First-principles data

Mn₂Cr₃AlS₈ (#166), neutral S self-interstitial (Sᵢ), 28-atom host supercell
functional: rev-vdW-DF2+U
net μ_spin per cell: 1.999 μ_B
largest on-site spin moment: 4.494 μ_B

RbLaW2O8 (C2/m), Cl substituting for O (site 4 of 5), 1 in 16
functional: DFT-r2SCAN
net μ_spin per cell: 1 μ_B

NbVO₅ (#62), Hf on the vanadium site (Hf_{V}), on 1 of 4 sublattice sites
functional: DFT-PBEsol
remark: doubtful
net μ_spin per cell: 0.480 μ_B
largest on-site spin moment: 0.058 μ_B

Ag2ZnGeTe4 (I-4), V substituting for Ge, 1 in 4
functional: r2SCAN+rVV10
net μ_spin per cell: 1 μ_B
largest on-site spin moment: 1.696 μ_B

double perovskite MgLa₂GeO₆, neutral La vacancy (VLa), 30-atom host supercell
functional: SCAN+rVV10
net μ_spin per cell: 3 μ_B
largest on-site spin moment: 0.569 μ_B

IrCoPbO₆ (#149), neutral O self-interstitial (Oᵢ), 27-atom host supercell
functional: DFT-HSE06
remark: doubtful: the cells may be in different spin or electronic states, so their differences needn't come from the stated change
net μ_spin per cell: 6.324 μ_B

RhCoNi₄Al₆ (#25), neutral Co-on-Al antisite (CoAl) (next to 6 Al, 2 Co, 4 Ni and 2 Rh), 24-atom host supercell
functional: DFT-PBEsol
remark: doubtful
net μ_spin per cell: 2.921 μ_B

SiS₂ (#14), Sb on the Si site (SbSi), on 1 of 12 sublattice sites
functional: rVV10
net μ_spin per cell: 1 μ_B
largest on-site spin moment: 0.189 μ_B

K₂Li₂SeTe (#99), Bi on the Te site (BiTe), on 1 of 4 sublattice sites
functional: DFT (LDA)
remark: doubtful
net μ_spin per cell: 0.316 μ_B
largest on-site spin moment: 0.072 μ_B

NaBa₃RuO₆ (#167), Cs on the Ba site (CsBa), on 1 of 12 sublattice sites
functional: DFT-PBEsol
remark: not the ground state
net μ_spin per cell: 11 μ_B
largest on-site spin moment: 1.481 μ_B

RbFeS₂ (#71), Mn on the Fe site (MnFe), on 1 of 8 sublattice sites
functional: DFT-r2SCAN
net μ_spin per cell: 1 μ_B
largest on-site spin moment: 3.331 μ_B

MnAs2F12, neutral F vacancy (site 5 of 6) in a sheet, 45-atom cell
functional: DFT-r2SCAN
net μ_spin per cell: 14 μ_B
largest on-site spin moment: 4.616 μ_B